According to r²SCAN+rVV10, monolayer GeSe on Au(100) has an unrelaxed W_sep of 1.13 J m-2, an interlayer distance of 2.61 Å, a work function Φ of the contact of 5.12 eV and an E_vac(with sheet) − E_vac(without sheet) of -0.681 eV. At the r²SCAN+rVV10 level, a B2 YbIn(100)/B3 BeTe(100) stack shows a shortest nearest-neighbour distance across the interface of 2.73 Å and a dipole-induced potential shift at the interface of -0.973 eV. According to r²SCAN+rVV10, a B1 NaH(100)/cubic KCl(100) stack has an interfacial work of separation of 0.191 J m-2, a shortest nearest-neighbour distance across the interface of 2.97 Å and a dipole-induced potential shift at the interface of 0.386 eV. At the HSE06+SOC level, the GaN/In₀.₁₈₇₅Al₀.₁₂₅Ga₀.₆₈₇₅N heterojunction, strained to GaN (101̄0) shows a barrier height for electrons going from GaN to In₀.₁₈₇₅Al₀.₁₂₅Ga₀.₆₈₇₅N of -0.322 eV, a calculated E_g(GaN) of 3.22 eV and a calculated E_g(In₀.₁₈₇₅Al₀.₁₂₅Ga₀.₆₈₇₅N) of 2.79 eV.